* Sr9In4 (space group I4/m): DFT-r2SCAN magnetic moment 0.00 μB/atom
* La2Ga (space group Immm): DFT-r2SCAN magnetic moment 0.00 μB/atom
* Ba4AsS2 (space group Cmcm): r2SCAN+rVV10 magnetic moment 0.00 μB/atom
* Y5AlSi2 (space group I4/mcm): DFT-r2SCAN magnetic moment 0.00 μB/atom
* Cu2AuF8 (space group P-1): r2SCAN+rVV10 magnetic moment 0.27 μB/atom
* RbAgOsCl6 (space group P1): r2SCAN+rVV10 magnetic moment 0.00 μB/atom
* Ca8P2N3 (space group C2/m): DFT-r2SCAN magnetic moment 0.00 μB/atom
* Ba2CaZn2 (space group P4/mbm): DFT-r2SCAN magnetic moment 0.00 μB/atom